Calculated properties

Calculations on the (100) surface of C54-titanium disilicide (4.7 Å thick layer) with PET-MAD-S 1.6 (machine-learned potential) yield a specific surface energy of 2.09 J/m².
With PBE, we obtain for the (11-20) surface of Ge6SiC [P3m1] (5.8 Å thick layer) a specific surface energy of 0.65 J/m².
With SCC-DFTB (tight binding), we obtain for the (001) surface of silver (8.1 Å thick layer) a specific surface energy of 1.19 J/m². Measurements on Ag (Fm-3m) find a mean surface energy of 1.14 J/m² (crystal-vapour).
With r2SCAN, we obtain for the (0001) surface of dhcp aluminum (16.5 Å thick layer) (remark: doubtful: it includes the strain energy of another functional's geometry) a specific surface energy of 0.93 J/m². When Al (Fm-3m) is measured, the mean surface energy is 0.98 J/m² (solid-vapor surface).
Calculations on the (10-10) surface of CaMg2 [P63/mmc] (16.2 Å film) with r2SCAN yield a specific surface energy of 0.69 J/m².
With PET-OMAD-S (machine-learned potential), we obtain for the (100) surface of Ga2PAs [Pmn21] (4.0 Å thick layer) a specific surface energy of 0.60 J/m².
Calculations on the (11-20) surface of LiAgCl2 [R3m] (8.0 Å thick layer) with PBEsol yield a specific surface energy of 0.14 J/m².
Calculations on the (010) surface of HfZr5N6 [C2/m] (9.6 Å film) with PBEsol yield a specific surface energy of 2.78 J/m².
Calculations on the (110) surface of copper (5.1 Å thick layer) with AM05 (remark: doubtful: it includes the strain energy of another functional's geometry) yield a specific surface energy of 1.90 J/m². As measured, Cu (Fm-3m) has a mean surface energy of 1.65 J/m² (solid-vapor).
With PBE, we obtain for the (001) surface of ScBN2 [C2/m] (9.9 Å film) a specific surface energy of 0.46 J/m².
With PBE+D3, we obtain for the (11-20) surface of MgCdZnTe3 [P3m1] (4.5 Å thick layer) (remark: doubtful: it includes the strain energy of another functional's geometry) a specific surface energy of 0.33 J/m².
Calculations on the (001) surface of TeSe [P4/mmm] (9.4 Å thick layer) with PET-OMat-S (machine-learned potential) yield a specific surface energy of 0.05 J/m².
Calculations on the (001) surface of rock salt yttrium nitride [Fm-3m] (12.1 Å thick layer) with RPBE (remark: doubtful: it includes the strain energy of another functional's geometry) yield a specific surface energy of 0.80 J/m².
Calculations on the (11-20) surface of ZrMoCN [P3m1] (4.5 Å thick layer) with PET-OMat-S (machine-learned potential) yield a specific surface energy of 2.25 J/m².
With PET-MAD-S 1.6+D3(BJ) (machine-learned potential), we obtain for the (010) surface of CsGeBr2Cl [Cm] (16.0 Å thick layer) a specific surface energy of 0.17 J/m².
With PBEsol, we obtain for the (10-10) surface of ScHf5 [P-62m] (4.8 Å thick layer) a specific surface energy of 2.11 J/m².